crystal & symmetry & case & method & remark & result \\
\hline
Al$_{2}$LaO$_{6}$Sc & P$\bar{3}$m1 & ε_[11$\bar{2}$0] = +1%, uniaxial & G0W0+BSE & doubtful & binding energy E$_{bind}$ of the lowest momentum-direct exciton 0.630 eV; E$_{X}$ (lowest bright state) 5.036 eV \\
AlGaIr$_{4}$Mn$_{2}$ & P4/mmm & - & DFT-HSE06 & - & density of states within about 0.2 eV of the Fermi energy 0.283 states/eV per atom; spin polarization near the Fermi level 56.31 %; largest local magnetic moment (spin contribution) 4.092 μB \\
Cd$_{5}$HgS$_{2}$Te$_{4}$ & P3m1 & - & DFT-r2SCAN & - & E$_{form}$ -0.54 eV/atom \\
Cl$_{6}$Cs$_{2}$Pu & P$\bar{3}$m1 & - & HLE17 & - & largest local magnetic moment (spin contribution) 4.662 μB \\
orthorhombic Sc$_{8}$In$_{2}$AlGa & Imm2 & (100) plane strained biaxially by +4.5% & PET-OMat-S (machine-learned potential) & - & average volume per atom 23.3 Å³/atom \\
B2 CoAl & Pm-3m & - & DFT-HSE06 & - & average volume per atom 11.1 Å³/atom \\
AuBa$_{2}$KSb$_{2}$ & P$\bar{6}$m2 & - & DFT-r2SCAN & - & theoretical density 5.795 g/cm3; average nearest-neighbor distance ⟨d$_{NN}$⟩ 3.340 Å; cell length a 5.914 Å; c lattice constant 14.27 Å; mean Au-site bond distance (CN = 14) 3.755 Å \\
Co$_{3}$S$_{2}$Ti$_{2}$ & R$\bar{3}$m & constrained to the Co$_{3}$Sn$_{2}$S$_{2}$ lattice & BLYP & - & density of states within about 0.2 eV of the Fermi energy 0.921 states/eV per atom; spin polarization near the Fermi level 23.18 %; largest local magnetic moment (spin contribution) 0.626 μB \\
Co$_{3}$NiPd$_{2}$Pt$_{2}$ & I$\bar{4}$m2 & (100)-plane biaxial strain: +1.5% & PET-OMat-S (machine-learned potential) & - & energy difference ΔE with respect to the unstrained lattice 4.119 meV atom⁻¹; average in-plane normal stress (+ tensile, − compressive) 3.192 GPa \\
LaGeNbO6 & P-31c & - & DD-PBE0 & - & calculated band-gap energy 5.37 eV \\
Te$_{2}$Tl & C2/m & - & RPA@r²SCAN & doubtful: it includes the strain energy of another functional's geometry & E$_{form}$ -0.05 eV/atom \\
Br$_{2}$O$_{2}$W & P4/mmm & - & DFT-r2SCAN & - & calculated minimum direct band gap 0.569 eV \\
GeMn$_{3}$ & P6$_{3}$/mmc & - & DFT-PBEsol & - & average volume per atom 11.5 Å³/atom \\
AgAl$_{4}$Au$_{3}$O$_{8}$ & Imm2 & - & DFT-HSE06 & - & calculated minimum direct band gap 1.801 eV \\
In$_{2}$Pd$_{4}$Zr$_{3}$ & P$\bar{3}$m1 & - & r²SCAN+SOC & - & density of states within about 0.2 eV of the Fermi energy 0.501 states/eV per atom \\
AlPdTcTi & F$\bar{4}$3m & - & PET-OMat-S (machine-learned potential) & - & incompressibility 180 GPa \\
Fe3Ge & Pm-3m & -1% uniaxial strain along [001] & DFT-PBEsol & - & theoretical density 8.675 g/cm3; average nearest-neighbor distance ⟨d$_{NN}$⟩ 2.527 Å; shortest Ge–neighbor distance in the first coordination shell 2.527 Å; distance from germanium to the furthest atom in its first coordination sphere 2.545 Å; strain averaged over the two transverse directions 0.436 % \\
Mg2Cd2ZnSe5 & Imm2 & - & DFT-r2SCAN & - & theoretical density 4.598 g/cm3; average nearest-neighbor distance ⟨d$_{NN}$⟩ 2.558 Å; cell length a 4.209 Å; lattice constant b 4.212 Å; c lattice constant 29.89 Å; mean Se-site bond distance (CN = 4) 2.583 Å \\
NbGaF3 & Pm-3m & - & DFT (LDA) & - & density of states within about 0.2 eV of the Fermi energy 1.096 states/eV per atom \\
YFeB & P4/nmm & at 8 GPa & DFT-PBEsol & doubtful & total magnetic moment per atom 0.10 Bohr magnetons per atom \\
IrLaO$_{6}$Sb & P$\bar{3}$1c & - & MACE-MPA-0 (machine-learned potential) & - & E$_{form}$ -1.99 eV/atom \\
RhNiCu2Al4 & Imma & - & DFT-HSE06 & doubtful: it includes the strain energy of another functional's geometry & energy difference ΔE with respect to the Amm2 ordered configuration 0.162 meV atom⁻¹ \\
I$_{4}$LiNi & P2/m & - & r²SCAN+rVV10 & - & theoretical density 5.343 g/cm3; average nearest-neighbor distance ⟨d$_{NN}$⟩ 2.715 Å; cell length a 6.669 Å; lattice constant b 3.944 Å; c lattice constant 7.049 Å; β (conventional cell) 106.1 ° \\
O3-CoNaO$_{2}$ & - & ε_[1$\bar{1}$00] = +1%, uniaxial & DFT-PBEsol & - & average volume per atom 9.3 Å³/atom \\